Within HSE06 hybrid DFT, a neutral tantalum-on-cobalt antisite defect (site 1 of 2) in AlCo6Ta [P-6m2] (24 atoms per supercell, pure elements as reference) (remark: doubtful: it includes the strain energy of another functional's geometry) is found to have a defect formation energy of 1.37 eV.

A neutral H interstitial in Cs4HBr3 [Cmmm] (32-atom cell, from the pure elements) was studied in HSE06 hybrid DFT, where its defect formation energy equals 0.70 eV.

A neutral vacancy on the thallium sublattice in Fe3S4Tl2 [C2/m] (36 atoms per supercell, pure elements as reference) was studied in HSE06 hybrid DFT (remark: doubtful: it includes the strain energy of another functional's geometry), where its defect formation energy equals -21.85 eV.

A neutral vacancy on the bromine sublattice in Br3Ca3Sb [Pm-3m] (28 atoms per supercell, pure elements as reference) was studied in MACE-MPA-0 (machine-learned potential), where its defect formation energy equals 3.97 eV.

A neutral vacancy on the chlorine sublattice (site 2 of 2) in molybdenum dichloride dioxide [Cc] (30 atoms per supercell, pure elements as reference) was studied in mBEEF (remark: doubtful: it includes the strain energy of another functional's geometry), where its defect formation energy equals 1.42 eV.

Within mBEEF, the neutral lithium interstitial in CsF6RbTe [P3] (27 atoms per supercell, pure elements as reference) (remark: doubtful: it includes the strain energy of another functional's geometry) is found to have a defect formation energy of -1.15 eV.

A neutral vacancy on the silicon sublattice in Ge11Si [P-4m2] (Ge-rich environment, 48 atoms per supercell) was studied in r2SCAN meta-GGA, where its defect formation energy equals 2.79 eV.

A neutral Sr vacancy in SrCaTe4 [P4/nbm] (24-atom cell, from the pure elements) was studied in AM05 (remark: doubtful: it includes the strain energy of another functional's geometry), where its defect formation energy equals 4.14 eV.

The neutral oxygen interstitial in CuNb3 [P4/nmm] (Cu-rich environment, 32 atoms per supercell) was studied in r2SCAN meta-GGA, where its defect formation energy equals -3.23 eV.

Within DFT (PBEsol), the neutral lithium interstitial in ordered ScAs0.5Sb0.5 [P6_3/mmc] (32 atoms per supercell, pure elements as reference) is found to have a defect formation energy of -0.30 eV.

Within DFT (PBEsol), a neutral Ga-on-Zr antisite (next to 3 Bi, 2 Ga and 10 Zr) in Zr10Ga3Bi3 [P-62m] (32-atom cell, from the pure elements) is found to have a defect formation energy of 0.63 eV.

Within DFT-LDA, a neutral nickel-on-zirconium antisite defect in InNiSe3Zr [Cmcm] (36 atoms per supercell, pure elements as reference) (remark: doubtful: it includes the strain energy of another functional's geometry) is found to have a defect formation energy of 4.56 eV.

Within PET-OMat-S (machine-learned potential), a neutral cadmium-on-tellurium antisite defect (next to 4 Cd) in Cd3S2Te2Zn [P3m1] (32 atoms per supercell, pure elements as reference) is found to have a defect formation energy of 2.36 eV.

A neutral vacancy on the iron sublattice in FeMg2O4 [I4_1/amd] (28 atoms per supercell, pure elements as reference) was studied in r2SCAN meta-GGA, where its defect formation energy equals 8.71 eV.

A neutral manganese interstitial in rosiaite-type manganese antimonate (27 atoms per supercell, pure elements as reference) was studied in r2SCAN meta-GGA, where its defect formation energy equals 1.05 eV.

Within DFT-LDA, a neutral vacancy on the hafnium sublattice (next to 4 Ge) in GeHf3 [P1] (Hf-rich environment, 32 atoms per supercell) (remark: doubtful: it includes the strain energy of another functional's geometry) is found to have a defect formation energy of 3.37 eV.